DFT results

Mg-Ir-Zn compound Mg8IrZn2 in Imm2 by r²SCAN => ε2 at 3 eV excluding the intraband (Drude) term 9.4, ε2 at 5 eV excluding the intraband (Drude) term 2.7
yttrium copper phosphide (YCu2P2) in P-3m1 by r²SCAN => ε2 at 0.5 eV excluding the intraband (Drude) term 19, ε2 at 0.75 eV excluding the intraband (Drude) term 9.4, ε2 at 1 eV excluding the intraband (Drude) term 5.6, ε2 at 1.25 eV excluding the intraband (Drude) term 5.4, ε2 at 1.5 eV excluding the intraband (Drude) term 7.0, ε2 at 2 eV excluding the intraband (Drude) term 6.4
Sc-In compound Sc3In2 in R-3m by r²SCAN => ε2 at 0.5 eV excluding the intraband (Drude) term 50, ε2 at 0.75 eV excluding the intraband (Drude) term 33, ε2 at 1 eV excluding the intraband (Drude) term 26, ε2 at 1.25 eV excluding the intraband (Drude) term 26, ε2 at 1.5 eV excluding the intraband (Drude) term 18, ε2 at 2 eV excluding the intraband (Drude) term 17
HfTi2As2 in P4/mbm by r²SCAN => ε2 at 0.5 eV excluding the intraband (Drude) term 60, ε2 at 0.75 eV excluding the intraband (Drude) term 47, ε2 at 1 eV excluding the intraband (Drude) term 36, ε2 at 1.25 eV excluding the intraband (Drude) term 33, ε2 at 1.5 eV excluding the intraband (Drude) term 26, ε2 at 2 eV excluding the intraband (Drude) term 20
barium calcium nickel silicide (BaCaNi4Si2) in P-6m2 by r²SCAN => ε2 at 0.5 eV excluding the intraband (Drude) term 13, ε2 at 0.75 eV excluding the intraband (Drude) term 13, ε2 at 1 eV excluding the intraband (Drude) term 10, ε2 at 1.25 eV excluding the intraband (Drude) term 14, ε2 at 1.5 eV excluding the intraband (Drude) term 13, ε2 at 2 eV excluding the intraband (Drude) term 9.9
La6SiAs2S3 in C2/m by r2SCAN+rVV10 => ε2 at 0.5 eV excluding the intraband (Drude) term 2.8, ε2 at 0.75 eV excluding the intraband (Drude) term 2.0, ε2 at 1 eV excluding the intraband (Drude) term 2.4, ε2 at 1.25 eV excluding the intraband (Drude) term 4.6, ε2 at 1.5 eV excluding the intraband (Drude) term 5.1, ε2 at 2 eV excluding the intraband (Drude) term 4.3
La2Cu4ZnGa3 in P-4m2 by r²SCAN => ε2 at 0.5 eV excluding the intraband (Drude) term 93, ε2 at 0.75 eV excluding the intraband (Drude) term 48, ε2 at 1 eV excluding the intraband (Drude) term 32, ε2 at 1.25 eV excluding the intraband (Drude) term 26, ε2 at 1.5 eV excluding the intraband (Drude) term 18, ε2 at 2 eV excluding the intraband (Drude) term 12
Ca-La-Au compound Ca2LaAu3 in Cmmm by r²SCAN => ε2 at 0.5 eV excluding the intraband (Drude) term 85, ε2 at 0.75 eV excluding the intraband (Drude) term 33, ε2 at 1 eV excluding the intraband (Drude) term 20, ε2 at 1.25 eV excluding the intraband (Drude) term 12, ε2 at 1.5 eV excluding the intraband (Drude) term 9.8, ε2 at 2 eV excluding the intraband (Drude) term 7.3
ZrGeSb in P4/nmm by r²SCAN => ε2 at 0.5 eV excluding the intraband (Drude) term 15, ε2 at 0.75 eV excluding the intraband (Drude) term 13, ε2 at 1 eV excluding the intraband (Drude) term 14, ε2 at 1.25 eV excluding the intraband (Drude) term 14, ε2 at 1.5 eV excluding the intraband (Drude) term 15, ε2 at 2 eV excluding the intraband (Drude) term 21
Ag-Al compound Ag2Al in Pnma by r²SCAN => ε2 at 0.5 eV excluding the intraband (Drude) term 44, ε2 at 0.75 eV excluding the intraband (Drude) term 20, ε2 at 1 eV excluding the intraband (Drude) term 12, ε2 at 1.25 eV excluding the intraband (Drude) term 12, ε2 at 1.5 eV excluding the intraband (Drude) term 17, ε2 at 2 eV excluding the intraband (Drude) term 14
lanthanum tin oxide (La3SnO) in C2/m by r2SCAN+rVV10 => ε2 at 0.5 eV excluding the intraband (Drude) term 47, ε2 at 0.75 eV excluding the intraband (Drude) term 30, ε2 at 1 eV excluding the intraband (Drude) term 24, ε2 at 1.25 eV excluding the intraband (Drude) term 20, ε2 at 1.5 eV excluding the intraband (Drude) term 20, ε2 at 2 eV excluding the intraband (Drude) term 14
CaPdPtGe2 in P4/nmm by r²SCAN => ε2 at 0.5 eV excluding the intraband (Drude) term 42, ε2 at 0.75 eV excluding the intraband (Drude) term 62, ε2 at 1 eV excluding the intraband (Drude) term 43, ε2 at 1.25 eV excluding the intraband (Drude) term 30, ε2 at 1.5 eV excluding the intraband (Drude) term 24, ε2 at 2 eV excluding the intraband (Drude) term 12